[PBEsol] CoCuAl5(11-20) (space group R3m, rhombohedral), 7.0 Å slab: E_surf = 1.4 J m⁻²
[r²SCAN] V2AlN(11-20) (space group P63/mmc, hexagonal), 5.7 Å slab: E_surf = 2.5 J m⁻²
[EAM (force field)] NiAg2Cu4 (space group I4mm), (100) surface, 5.5 Å film (remark: doubtful: the cells may differ in a second way, such as a distortion that only some of them made, so their differences needn't come from the stated change): E_surf = 1.4 J m⁻²
[HSE06] Sc2AsTe(11-20) (space group R-3m, rhombohedral), 13.8 Å slab (remark: doubtful: it includes the strain energy of another functional's geometry): E_surf = 1.1 J m⁻²
[HSE06] HgZn4SeTe4(11-20) (space group R3m, rhombohedral), 6.4 Å slab: E_surf = 0.2 J m⁻²
[HSE12+SOC] BaCuSi(1 0 0) (space group P4/nmm, tetragonal), 10.4 Å slab (remark: doubtful: it includes the strain energy of another functional's geometry): E_surf = 0.7 J m⁻²
[r²SCAN] MnCo5Ga2(1 0 0) (space group I4/mmm, tetragonal), 8.0 Å slab: E_surf = 1.9 J m⁻²
[HSE06] TiRu5Si4(1 0 1) (space group P4/mmm, tetragonal), 5.8 Å slab (remark: doubtful: it includes the strain energy of another functional's geometry): E_surf = 2.9 J m⁻²
[HSE06] MoPt(1 0 1) (space group P4/mmm, tetragonal), 4.5 Å slab (remark: doubtful: it includes the strain energy of another functional's geometry): E_surf = 2.3 J m⁻²
[PBEsol] Zr4TiZn(1 1 0) (space group P4/mmm, tetragonal), 4.4 Å slab: E_surf = 1.6 J m⁻²
[LDA] CaZnSi(11-20) (space group P63/mmc, hexagonal), 8.4 Å slab: E_surf = 1.5 J m⁻²
[vdW-DF-C09] IrPTe(0 0 1) (space group P21/c, monoclinic), 12.1 Å slab (remark: doubtful: it includes the strain energy of another functional's geometry): E_surf = 1.4 J m⁻²
[PET-OMAD-S (machine-learned potential)] Hf4C2AsSe(11-20) (space group P-6m2, hexagonal), 6.8 Å slab: E_surf = 2.3 J m⁻²
[PET-OMAD-S (machine-learned potential)] CdSiN2 (space group I-42d), (110) surface, 6.7 Å film: E_surf = 1.9 J m⁻²
[HISS] Cs2OsO2Cl4 (space group I4/mmm), (100) surface, 7.2 Å film (remark: doubtful: it includes the strain energy of another functional's geometry): E_surf = 0.1 J m⁻²
[PBEsol] MgSc2B6(10-10) (space group P6/mmm, hexagonal), 14.0 Å slab: E_surf = 3.1 J m⁻²